DFT results

monoclinic HfO2 (space group P21/c), C on O's site next to a vacancy of O / r2SCAN (remark: C_O–v_O(+6) may not be converged) / metastable (6+/7+) level relative to the valence band maximum: -0.34 eV / metastable (5+/6+) level relative to the valence band maximum: 1.65 eV
monoclinic zirconium oxide (space group P21/c, No. 14), chlorine incorporated on the oxygen sublattice next to nitrogen incorporated on the oxygen sublattice / r2SCAN / metastable (3+/4+) level relative to the valence band maximum: 0.43 eV / metastable (0/+) level relative to the valence band maximum: 0.89 eV
HfZrO4 (space group Pc), Sr on Hf's site next to W on Hf's site, an ordered alloy / PBE0 (remark: some electrons of Sr_Hf–W_Hf(-5) may be the host's own; Sr_Hf–W_Hf(-5) may not be converged) / metastable (5-/4-) level relative to the valence band maximum: 5.54 eV
β-trisilicon tetranitride, carbon incorporated on the nitrogen sublattice next to a silicon-on-nitrogen antisite defect / PBE0 / metastable (0/+) level relative to the valence band maximum: 1.20 eV